- RuAl(110) with 4.0 Cl per nm² on the terrace, etch step *RuCl + *Cl → RuCl2(g) (the Ru is an adatom, and takes Cl from the terrace), A = 1.00 nm² per surface cell: r2SCAN+rVV10 (remark: not checked against measurements; its electronic state is in doubt; r2SCAN+rVV10's magnetism here may be an artefact; the product is barely a minimum) ΔEr for forming the adsorbed products, before they desorb 0.74 eV
- H2O* → OH* + H* on acac-precovered Rh(111) (1.9 acac/nm²), 1.57 nm² cell, acac: acetylacetonate: RPBE//rev-vdW-DF2 (remark: not checked against measurements) ΔE_rxn (species adsorbed separately) 0.32 eV
- scission of chemisorbed Ni(CH2CHCH2) into adsorbed Ni and adsorbed CH2CHCH2 on Al-terminated Ni2Al3(10-11): optB88-vdW//rev-vdW-DF2 (remark: this method puts whole depositions too far uphill) ΔE_rxn (species adsorbed separately) -0.05 eV
- reaction Co(acac)2* → Co(CH3C(O)CC(CH3)O)(acac)* + H* on Co/Si-terminated CoSi2(110), acac: acetylacetonate: optB88-vdW//rev-vdW-DF2 (remark: this method puts whole depositions too far uphill) ΔE_rxn (species adsorbed separately) 0.70 eV
- amorphous phase of Y2O3, reaction Y-O + HBr → Y-Br + H-O of one molecule with one Y-O bond, reaction at one typical 2.2 Å bond, where the attacked Y has 6 O ligands and the departing O binds 4 Y at 104°, 106° and 134° to that bond: r2SCAN on r2SCAN+rVV10 geometries (remark: the same calculation in r2SCAN+rVV10 missed its lab check on reaction energies; a learned potential made the glass; other bonds change too; the search is unsure in glasses with a metal; the molecule falls apart with no barrier; the attacked bond doesn't fully break) reaction energy relative to the gas-phase molecule and the pristine glass (negative = exothermic) 0.45 eV
- reaction Cu(CF2C(O)CHC(CF3)O)(cod)* → Cu(CF2C(O)CHC(CF3)O)* + cod* on Al/Cu-terminated η2-CuAl(001) (axes b < c < a), cod: 1,5-cyclooctadiene: optB88-vdW//rev-vdW-DF2 (remark: this method puts whole depositions too far uphill) ΔE_rxn (species adsorbed separately) -0.35 eV
- the reaction MoOI* → MoO* + I* on Si-terminated Mo5Si3(110): RPBE//rev-vdW-DF2 (remark: this method puts whole depositions too far uphill) ΔE_rxn (species adsorbed separately) -0.04 eV
- sixfold-coordinated site on the α-AlF3 (01-12) surface, ligand transfer F* + AlCl(CH3)2 → CH3* + AlFCl(CH3), which hands CH3 to a top Al atom (originally bonded to 6 F; already with 1 CH3 in place of as many F), A = 1.92 nm² per surface cell: r2SCAN+rVV10 (remark: not checked against measurements; the product has a lower form) ΔE_rxn (separated reactants → separated products) 2.18 eV, desorption energy (E_des) of the gas-phase product 2.71 eV
- the reaction SiH3CH3* → SiH2CH3* + H* on Ru/Si-terminated CsCl-type RuSi(110) precovered with 6.2 CO per nm², 0.97 nm² cell: optB88-vdW//rev-vdW-DF2 (remark: not checked against measurements; it may split as it lands) ΔE_rxn (species adsorbed separately) -0.27 eV
- (0001) surface of α-Al2O3, hydroxylated with 15.3 bridging OH per nm², reaction OH* + H2O2 → OOH* + H2O (surface group's replacement), lateral cell size 1.37 nm²: HSE06-D3(BJ)//r2SCAN+rVV10 (remark: not checked against measurements; the product isn't quite the equation's) ΔE_rxn (separated reactants → separated products) 2.32 eV, reaction energy from isolated reactants to adsorbed products (before desorption) 1.33 eV, desorption energy E_des of the gaseous product 0.99 eV
- the reaction CH3OH* → CH2OH* + H* on Mo(321) precovered with 10.8 F per nm², 1.11 nm² cell: rev-vdW-DF2 (remark: not checked against measurements) ΔE_rxn (species adsorbed separately) 0.57 eV
- NH2/NH-terminated β-Si3N4(0001) (6.0 and 6.0 nm⁻², respectively), reaction N-SiH2(NHtBu)* + H → N-SiH2* + tBuNH2 (ligand's removal by a hydrogen atom; following N-H* + SiH2(NHtBu)2 → N-SiH2(NHtBu)* + tBuNH2; the grafted Si is bonded to one NH of the surface), lateral cell size 1.50 nm²: r2SCAN+rVV10 (remark: not checked against measurements) ΔE_rxn (separated reactants → separated products) -0.11 eV
- CH2CHCHC(ads) → CHCHCHC(ads) + H(ads) on the Pt(111) surface: optB88-vdW//rev-vdW-DF2 (remark: not checked against measurements) ΔE_rxn (species adsorbed separately) 0.26 eV
- a-SiCN:H (21 at.% H, Si46N32C26H28), reaction Si-H + H2 → Si-H + H2 of one molecule with one Si-H bond, local environment of one typical 1.49 Å bond: 1 H, 2 N and 1 C around the attacked Si, 1 Si on the leaving H: r2SCAN on r2SCAN+rVV10 geometries (remark: the same calculation in r2SCAN+rVV10 missed its lab check on reaction energies; the glass is a bond-switching model; this glass's gap and easiest reactions may be those of defects; an exchange, so it measures only a rearrangement of the glass) reaction energy (relative to the gas-phase molecule and pristine glass, by-product in the gas phase, negative if exothermic) 0.00 eV
- reaction CH3* → CH2* + H* on Si-terminated NbSi2(10-12) precovered with 7.8 CH3 per nm², lateral cell area: 1.53 nm²: optB88-vdW//rev-vdW-DF2 (remark: not checked against measurements; the surface itself rearranges; the layer rearranges into a higher form than its reference, and a lower one may exist; an adsorbed state may be short-lived; may include a further rebuilding of the surface) ΔE_rxn (species adsorbed separately) -0.15 eV
- reaction Mo(N(CH3)2)4(NH3)* → Mo(N(CH3)2)3(NH3)* + N(CH3)2* on Mo/N-terminated β-Mo2N(001): optB88-vdW//rev-vdW-DF2 (remark: this method puts whole depositions too far uphill) ΔE_rxn (species adsorbed separately) -1.34 eV
- amorphous phase of InGaZnO4, reaction In-O + HF → In-F + H-O of one molecule with one In-O bond, averaged over 3 representative bonds: PBE0-D3(BJ) on r2SCAN+rVV10 geometries (remark: the same calculation in r2SCAN+rVV10 missed its lab check on reaction energies; a learned potential made the glass; the search is unsure in glasses with a metal; at some sites the attacked bond doesn't fully break) reaction energy relative to the gas-phase molecule and the pristine glass (negative = exothermic) 0.09 eV
- amorphous phase of Hf2Si2O5N2, reaction Hf-O + HCl → Hf-Cl + H-O of one molecule with one Hf-O bond, one site chosen for a low TS, d(Hf–O) = 2.24 Å, neighbors: 3 O + 2 N (attacked Hf), 1 Si + 2 Hf (leaving O), angles to the bond at O = 110°, 112°: r2SCAN+rVV10 (remark: this method missed its lab check on reaction energies; a learned potential made the glass; other bonds change too; the search is unsure in glasses with a metal; the molecule falls apart with no barrier; the attacked bond doesn't fully break; includes a lasting rearrangement of the glass) reaction energy relative to the gas-phase molecule and the pristine glass (negative = exothermic) -0.65 eV
- reaction SiH3CH3* → CH3* + SiH3* on Si-terminated TaSi2(10-12) precovered with 7.9 CH3 per nm², lateral cell area: 1.53 nm²: rev-vdW-DF2 (remark: not checked against measurements; the surface itself rearranges; the layer rearranges into a lower form than its reference; an adsorbed state may be short-lived; the layer rearranges into a higher form than its reference, and a lower one may exist; the layer has a lower arrangement that the search missed) ΔE_rxn (species adsorbed separately) 0.22 eV
- clean GaP(110), reaction Zn (adatom) + Ga (top layer) → Zn (top layer) + Ga (adatom) (an adatom's exchange into the top layer), 1.25 nm² cell: ωB97M-V//r2SCAN+rVV10 (remark: not checked against measurements) reaction energy, E(products) − E(reactants) -0.01 eV
- amorphous SiBCN network in which 8% of the atoms are hydrogen (simulation cell Si28B24N54C8H10), reaction B-C + CH3OH → B-OCH3 + H-C of one molecule with one B-C bond, averaged over 3 representative bonds: r2SCAN on r2SCAN+rVV10 geometries (remark: the same calculation in r2SCAN+rVV10 missed its lab check on reaction energies; the glass is a bond-switching model; this glass's gap and easiest reactions may be those of defects; many such bonds gave no path) reaction energy relative to the gas-phase molecule and the pristine glass (negative = exothermic) 1.08 eV
- the reaction C2H6* → C2H5* + H* on Al-terminated NiAl(100): r2SCAN+rVV10//rev-vdW-DF2 (remark: not checked against measurements) ΔE_rxn (species adsorbed separately) -0.70 eV
- GaN(0001) with 0.75 ML Cl (relative to top-layer Ga), ligand transfer Cl* + Al(CH3)3 → CH3* + AlCl(CH3)2, which hands CH3 to a top Ga atom (originally bonded to 3 N and 2 Cl), A = 1.05 nm² per surface cell: r2SCAN+rVV10 (remark: not checked against measurements; other bonds change too; the polar slab has an unscreened field) ΔE_rxn (separated reactants → separated products) -0.60 eV, desorption energy (E_des) of the gas-phase product 0.45 eV
- Cl-covered Si0.5Ge0.5(100) surface (2×1, 1 Cl on each dimer atom), etch step (*Ge)GeCl3 → *GeCl + GeCl2(g) (GeCl2 leaving; once the site has reacted with 2 HCl), reactive Ge, pre-reaction bond lengths Cl 2.15, Cl 2.15, Cl 2.16, Ge 2.49 Å, 2.15 Å and 2.49 Å bonds broken, 1.22 nm² supercell: r2SCAN+rVV10 (remark: this method missed its lab check on desorption; includes the strain of a crowded layer; may include the relief of strain in an etched pit; one random arrangement of the alloy) reaction energy (products separated) 0.59 eV, desorption energy of the gas-phase product 0.43 eV